Simulation summary

[r2SCAN+U] Cu2SbF8 [C2/m]: modulus of the Cu atomic spin moment with SO coupling = 0.42 μB, net spin magnetisation including spin-orbit coupling = 0.99 μB per formula unit
[r2SCAN] Ba2ZnF6 [P2_1/c]: linear pressure coefficient of Eg = 82.0 meV/GPa, computed hydrostatic deformation potential of the gap (dE_g/dlnV) = -2.86 eV, computed volume deformation potential of the minimum direct band gap = -2.86 eV, hydrostatic bulk modulus = 34.9 GPa
[r2SCAN+rVV10] C13H14N2O2S [P2_1]: E above hull = 246 meV per atom, atomisation energy per atom = 4.83 eV per atom, density ρ = 1.45 g/cc
[r2SCAN] MgNpS3 [P21/m], 237Np Mössbauer spectrum: Np IS vs. NpAl2 = 1 mm/s
[r2SCAN] Ag2ZnScF7 [Imm2]: c-axis hole effective mass = 14 m_e, effective hole mass parallel to a = 16 m_e, mh* along b = 34 m_e
[r2SCAN] Sc2PtSi2 [C2/m]: elastic stiffness constant C46 = 17.9 GPa
[r2SCAN] Ba2AgIn [P4/mmm]: electric field gradient Vzz at Ba = -4.78 ×10²¹ V/m², Ba quadrupolar asymmetry parameter ηQ = 0.19, unsigned quadrupole coupling constant (QCC) of Ba = 27.3 MHz, highest-frequency Ba NQR line = 13.7 MHz, electric field gradient Vzz at Ag = 1.78 ×10²¹ V/m², Ag quadrupolar asymmetry parameter ηQ = 0.00
[r2SCAN] FeRuRh6 [P4/mmm], 99Ru Mössbauer spectrum: isomer shift at Ru nuclei with respect to a metallic Ru absorber = -0.08 mm/s, Ru Mössbauer quadrupole coupling constant e²qQ = -0.02 mm/s, electric field gradient Vzz at Ru = -0.31 ×10²¹ V/m², Ru quadrupolar asymmetry parameter ηQ = 0.39
[r2SCAN+U] Ba3Fe2WO9 [P-3m1]: modulus of the Fe atomic spin moment with SO coupling = 3.86 μB
[r2SCAN shifted to the HSE06 gap] Cs2KMg2H7 [I4/mmm]: threshold energy for direct absorption of 1 per micrometer = 4.27 eV, computed blueshift of the absorption onset from the bandgap = 0.05 eV, threshold energy for direct absorption of 10 per micrometer = 5.07 eV, optical absorption coefficient for vertical transitions at a wavelength of 589 nm = 0.00 per μm, ideal solar cell efficiency for a 0.5 μm thick absorber with direct absorption only = 0.0 %
[r2SCAN] NASICON-type NTP: atomic volume = 13 Å³ per atom
[r2SCAN] ZnB3O4(OH)3 [P2_1/c]: E above hull = 1 meV per atom, atomisation energy per atom = 5.34 eV per atom, density ρ = 2.88 g/cc
[r2SCAN] Sn5As4Se [C2/m]: atomic volume = 24 Å³ per atom
[r2SCAN+rVV10] LaAuSbS [R-3m]: ωp = 2.42 eV, rms electron group velocity at EF = 4.86 ×10⁵ m/s, electrical resistivity times electron MFP = 45.1 ×10⁻¹⁶ Ω m², smallest intraband plasma frequency = 0.76 eV, plasma frequency along the direction where it is highest = 2.92 eV, ρ0λ along the best axis = 31.6 ×10⁻¹⁶ Ω m²
[r2SCAN] Zr6MnAg [I4/mmm]: logarithmic derivative of the magnetic moment with respect to volume = 1.12, hydrostatic bulk modulus = 92.8 GPa
[r2SCAN] Tb3CuSnSe7 [P63]: Se 4p electron count per atom (filled states) = 4.6, occupied Se 4p band center relative to the valence band maximum = -2.51 eV
[r2SCAN] K3NO4 [Pnma]: G = 21.0 GPa, elastic modulus = 53.9 GPa, Poisson's ratio ν = 0.29, density ρ = 2.65 g/cc, hydrostatic bulk modulus = 41.3 GPa, universal elastic anisotropy index = 0.34
[r2SCAN] Fe2RhPd3 [Cmmm]: Fe 3d electron count per atom (filled states) = 6.4, barycentre of the filled part of the Fe 3d band referenced to the Fermi energy = -3.89 eV, Rh 4d electron count per atom (filled states) = 8.4, barycentre of the filled part of the Rh 4d band referenced to the Fermi energy = -2.55 eV, Pd 4d electron count per atom (filled states) = 9.3, barycentre of the filled part of the Pd 4d band referenced to the Fermi energy = -3.35 eV
[r2SCAN] CeZn11 [I4_1/amd]: computed band gap = 0.0 eV
[GW (G0W0@r2SCAN)] La3NbO7 [Cmcm]: computed smallest direct gap = 4.95 eV, QP weight at the VBM = 0.76, Z(CBM) = 0.79, computed band gap with SOC = 4.85 eV, computed lowest direct energy gap with spin–orbit effects = 4.94 eV; vs expt.: La3NbO7 (phase not stated): band gap 3.9 eV (powder)
[r2SCAN] Ba2Pt3Sn4Ge [P-4m2]: Ba 5p electron count per atom (filled states) = 6.0, barycentre of the filled part of the Ba 5p band referenced to the Fermi energy = -13.51 eV, Pt 5d electron count per atom (filled states) = 9.1, barycentre of the filled part of the Pt 5d band referenced to the Fermi energy = -3.23 eV, Sn 5s electron count per atom (filled states) = 1.5, barycentre of the filled part of the Sn 5s band referenced to the Fermi energy = -7.48 eV
[r2SCAN+U] Cr5O12 [Pbcn]: NN Cr–O separation = 1.55 angstrom
[r2SCAN] Sr2Pd12P7 [P-3]: ωp = 2.54 eV, rms electron group velocity at EF = 2.69 ×10⁵ m/s, electrical resistivity times electron MFP = 22.5 ×10⁻¹⁶ Ω m², smallest intraband plasma frequency = 2.21 eV, plasma frequency along the direction where it is highest = 3.09 eV, ρ0λ along the best axis = 16.5 ×10⁻¹⁶ Ω m²
[r2SCAN+rVV10] Ga2SnSe4 [Cccm]: avg. Bader charge (Ga) = 1.07 e, avg. Bader charge (Sn) = 1.04 e, avg. Bader charge (Se) = -0.80 e